{"formula": "cubic YSc₃O₆", "sg": "Ia3̄, no. 206", "xc": "DFT (r2SCAN)", "density [g/cc]": 4.21, "signed distance to the hull of all other phases (positive above) [meV/atom]": 33, "E_coh [eV per atom]": 7.15}
{"formula": "praseodymium indate perovskite", "xc": "r2SCAN+rVV10", "density [g/cc]": 7.34, "signed distance to the hull of all other phases (positive above) [meV/atom]": -38}
{"formula": "trigonal PrHfSbO₆", "sg": "P312, no. 149", "xc": "DFT (r2SCAN)", "density [g/cc]": 6.97, "signed distance to the hull of all other phases (positive above) [meV/atom]": 47}
{"formula": "Y5SiTe4", "sg": "I4/m", "xc": "r2SCAN+rVV10", "density [g/cc]": 5.76, "signed distance to the hull of all other phases (positive above) [meV/atom]": 17, "E_coh [eV per atom]": 5.15, "N(EF) [per eV per atom]": 0.48}
{"formula": "tetragonal AgZn₂GaO₄", "sg": "I4̄2m, no. 121", "xc": "DFT (r2SCAN)", "density [g/cc]": 6.12, "signed distance to the hull of all other phases (positive above) [meV/atom]": 81, "E_coh [eV per atom]": 3.92}
{"formula": "monoclinic Ca₂HoMoO₆", "sg": "P2₁/c, no. 14", "xc": "DFT (r2SCAN)", "density [g/cc]": 5.66, "signed distance to the hull of all other phases (positive above) [meV/atom]": 44}
{"formula": "tetragonal Nb₂NiSi₂", "sg": "P4/mbm, no. 127", "xc": "DFT (r2SCAN)", "density [g/cc]": 6.97, "signed distance to the hull of all other phases (positive above) [meV/atom]": 207, "E_coh [eV per atom]": 5.93, "N(EF) [per eV per atom]": 0.52}
{"formula": "BaSrSm4O8", "sg": "Pmc21", "xc": "r2SCAN+rVV10", "density [g/cc]": 7.15, "signed distance to the hull of all other phases (positive above) [meV/atom]": 4}
{"formula": "Ni7Si3", "sg": "C2/m", "xc": "DFT (r2SCAN)", "density [g/cc]": 7.76, "signed distance to the hull of all other phases (positive above) [meV/atom]": 32, "E_coh [eV per atom]": 5.12, "N(EF) [per eV per atom]": 0.52}
{"formula": "A15 Mo₃Os", "sg": "Pm3̄n, no. 223", "xc": "DFT (r2SCAN)", "density [g/cc]": 12.94, "signed distance to the hull of all other phases (positive above) [meV/atom]": 22, "E_coh [eV per atom]": 6.21, "N(EF) [per eV per atom]": 0.91, "measured": "density = 13.1 g/cm³ (approximate)"}
{"formula": "lithium-intercalated graphite (LiC₆)", "xc": "DFT (r2SCAN)", "density [g/cc]": 2.22, "signed distance to the hull of all other phases (positive above) [meV/atom]": 2, "E_coh [eV per atom]": 6.78, "N(EF) [per eV per atom]": 0.16}
{"formula": "orthorhombic Zn₂TaN₃", "sg": "Cmc2₁, no. 36", "xc": "r2SCAN+rVV10", "density [g/cc]": 7.85, "signed distance to the hull of all other phases (positive above) [meV/atom]": -100, "E_coh [eV per atom]": 5.07}
{"formula": "α-manganese(II) molybdate", "xc": "DFT (r2SCAN)", "density [g/cc]": 4.21, "signed distance to the hull of all other phases (positive above) [meV/atom]": 23, "E_coh [eV per atom]": 5.51, "measured": "density = 4.05 g/cm³ (α, 297 K, pycnometry)"}
{"formula": "Ti3C", "sg": "Immm", "xc": "DFT (r2SCAN)", "density [g/cc]": 4.42, "signed distance to the hull of all other phases (positive above) [meV/atom]": 80, "E_coh [eV per atom]": 5.90, "N(EF) [per eV per atom]": 0.90}
{"formula": "cristobalite-type boron orthophosphate", "sg": "I4̄, no. 82", "xc": "DFT (r2SCAN)", "density [g/cc]": 2.79, "signed distance to the hull of all other phases (positive above) [meV/atom]": -185, "E_coh [eV per atom]": 5.97, "measured": "density = 2.81 g/cm³"}
{"formula": "orthorhombic Zr₂PtSi₂", "sg": "Immm, no. 71", "xc": "r2SCAN+rVV10", "density [g/cc]": 8.57, "signed distance to the hull of all other phases (positive above) [meV/atom]": 36, "E_coh [eV per atom]": 6.65, "N(EF) [per eV per atom]": 0.48}